Q: What does DFT (r2SCAN) give for calcium lanthanum silver sulfide (CaLaAgS3) in Cmcm?
A: The elastic tensor component C11 is 118 GPa, the elastic tensor component C12 is 33.8 GPa, the elastic tensor component C13 is 26.7 GPa, the elastic tensor component C22 is 76.0 GPa, the elastic tensor component C23 is 30.1 GPa and the elastic tensor component C33 is 78.1 GPa.